DFT results

At the hybrid DFT (HSE06) level, Na2O4PTl [I-42m] shows a calculated energy band gap of 4.77 eV.
At the HSE06+D3 level, SiTe (silicon monotelluride) [Cmc21] shows a calculated energy band gap of 1.02 eV. As measured, SiTe (amorphous) has an optical gap of 1.24 eV (mobility edge to mobility edge transition, pump-probe reflectivity).